Computed values

Crystal; Space group; System; Method; Remark; Result
baddeleyite-type hafnia; -; Mo on the Hf site (Mo(Hf)); DD-RSH-CAM; -; "distance from the Mo atom to its nearest neighbour, O (charge +2) 1.81 Å; displacement of the Mo atom from the lattice site (charge +2) 0.06 Å; distance from the Mo atom to its nearest neighbour, O (charge +1) 1.87 Å; displacement of the Mo atom from the lattice site (charge +1) 0.07 Å; distance from the Mo atom to its nearest neighbour, O (charge 0) 2.00 Å; displacement of the Mo atom from the lattice site (charge 0) 0.05 Å"
wurtzite GaN with 16.7% Zn and 16.7% Zr on the cation sublattice; -; (0001) film at 0% biaxial strain, one quasi-random Ga32Zn8Zr8N48 cell; LDA; not checked against measurements; "static permittivity perpendicular to c (at fixed strain) 11.63; static permittivity along c (at fixed strain) 15.78"
cubic diamond (carbon); -; substitutional Cl (Cl(C)), charge +2, 1 unpaired electron, no free-carrier scattering, 1e20 defects/cm³; r²SCAN + T-matrix and Boltzmann transport; "this method missed its lab check on dopants that give free carriers; leaves out scattering by the defect's spin or reorientation"; "lattice thermal conductivity at 300 K (free paths limited by boundaries to 20 nm) 59.9 W/(m K); lattice thermal conductivity at 300 K (free paths limited by boundaries to 100 nm) 147 W/(m K); lattice thermal conductivity at 300 K (free paths limited by boundaries to 1000 nm) 260 W/(m K)"
CO2 on amorphous SiO2 with 4.1 OH/nm²; -; coverage 0.69 per nm², intact; r²SCAN+rVV10; "one small patch, and a learned potential made the glass; the surface is metastable, as it has a lower form; at best metastable, as a reacted form is lower in r2SCAN+rVV10"; "shortest hydrogen bond (O-H···O, from the surface's H to the acceptor) 1.94 Å; largest change in C-O bond length on adsorption 0.004 Å"
reaction Ru(acac)2(CO)2* + O* → Ru(acac)(CO)2* + CH3C(O)2CHC(CH3)O* on Ru(10-15); -; acac: acetylacetonate; harmonic transition-state theory on r²SCAN+rVV10//rev-vdW-DF2; "the same calculation in rev-vdW-DF2 missed its lab check on barriers; a much lower path may exist; DFT didn't follow the whole path"; "log10 of the forward rate constant in s⁻¹ (200 °C, per site at unit coverages) -2.8; log10 of the forward rate constant in s⁻¹ (300 °C, per site at unit coverages) -0.1; log10 of the forward rate constant in s⁻¹ (400 °C, per site at unit coverages) 1.8; log10 of the backward rate constant in s⁻¹ (300 °C, per site at unit coverages) -18.0"
amorphous InGaZnO4 (cooled at 3 K/ps); -; "Ga atom (bonded to 4 O; 3.95 Å from the defect) at an O vacancy holding two H (charge +2; as one H on metal and a hydroxyl; the missing O was bonded to 2 In and 1 Ga; nearest metals Ga at 1.9 Å, In at 2.0 Å, In at 2.3 Å, Ga at 3.3 Å and Zn at 3.6 Å)"; r²SCAN; "not checked against measurements; a learned potential made the glass; without the cell's charged background, about 0.2 eV higher per unit of positive charge; with the core hole its sign may differ"; "initial-state Ga 1s binding-energy shift (relative to its element's mean in the defect-free film) -0.71 eV; initial-state Ga 1s binding-energy shift (relative to the same atom without the defect) -0.05 eV"
gas-phase ligand-exchange TS for TiBr4 + SiH(CH3)3 → TiHBr3 + SiBr(CH3)3; -; singlet path; ωB97X-D3(BJ); -; "Si-Br distance (forming bond) 2.60 Å; Si-Br Mayer bond order (forming bond) 0.50"
bixbyite In2O3; Ia-3; Ni on In's site, S6-symmetric In site, charge +1, no free-carrier scattering, 1e20 defects/cm³; PBEsol (partly with r²SCAN force constants) + T-matrix and Boltzmann transport; "the same calculation in r2SCAN missed its lab check on dopants that give free carriers; the change in the bonds probably reaches beyond the atoms calculated"; lattice thermal conductivity at 300 K (with only the defect's mass change) 12.5 W/(m K)
bixbyite-phase Y2O3(111) after hydroxylation, with 3.1 OH/nm² in bridging positions; -; "surface Y atom (bonded to 5 O, and to O of the adsorbate; 1.3 Å below the adsorbate-free surface's top heavy atom; one of 2 alike) beside the adsorbed product of the step O-H* + MoO2Cl2 → O-MoO2Cl* + HCl, coverage 0.52 per nm²"; HSE06 ΔSCF on r²SCAN+rVV10 geometries; "its lab check passed, but had no case like this; the product may have lower forms; less sure for a transition metal in a compound"; core-level Y 3d5/2 binding-energy shift (relative to the substrate's own line) 0.20 eV
tetragonal (P42/nmc) ZrO2 with Y on 6.25% of the cation sites, Ga on 6.25% of the cation sites and compensating vacancies on 3.12% of the O sites; -; stress-free, one quasi-random Zr28Y2Ga2O62 cell; r²SCAN+rVV10; -; "effective coordination number of O 3.3; mean bond length of O 2.142 Å"
Si; Fd-3m; interstitial Co at the coherent twin boundary on (111), charge +1; HSE06 on r²SCAN geometries; not checked against measurements; "segregation energy (on the lowest site in the fault, negative if bound) -0.007 eV; segregation energy (on the lowest site near the fault, negative if bound) -0.010 eV"
single-electron reduction of the [VOCl2(H2O)3]⁺ cation to its neutral form in water; -; -; ωB97M-V/C-PCM//B3LYP-D4 with no outer waters and a literature proton hydration energy; the same calculation in ωB97M-V/SMD missed its lab check; standard reduction potential vs SHE 2.61 V